First-principles data

the gas-phase dissociative ionization e⁻ + SiH2Cl2 → SiHCl2 + H⁺ + 2 e⁻
functional: PBE0-D3(BJ)//ωB97X-D3(BJ)
remark: not checked against measurements
E_th (thermochemical, 0 K): 17.31 eV

isolated neutral Hf–W atom pair, for the lowest state found, signed by the polarity of the tungsten end
functional: scalar-relativistic r²SCAN
net electric dipole at a pair distance of 0.9 Å: 0.21 D
net electric dipole at a pair distance of 1 Å: 0.29 D
net electric dipole at a pair distance of 1.1 Å: 0.26 D
net electric dipole at a pair distance of 1.2 Å: 0.10 D
net electric dipole at a pair distance of 1.3 Å: -0.14 D
net electric dipole at a pair distance of 1.4 Å: -0.44 D

tetragonal Al₃V (I4/mmm), (213) facet, outer planes as cut: V/Al/Al/Al at depths of 0.0/0.4/0.7/1.1 Å, axes: 3.8 × 3.8 × 8.3 Å
functional: optB88-vdW//rev-vdW-DF2
remark: not checked against measurements
E_vac − E_F: 4.22 eV

cubic Rh (Fm3̄m), freestanding 2.28 nm (100) film, at 300 K, for charge transport in the [001] direction in a slab of 12 atomic planes
functional: RPBE on rescaled r²SCAN geometries
remark: not checked against measurements
ballistic-limit G/W: 54.7 G₀/nm
ballistic conductance normalised to cross-sectional area: 1.83 ×10¹⁵ S/m²
conductance per unit cross section relative to bulk in the ballistic limit: 0.787
σ/σ_bulk (same constant τ): 0.605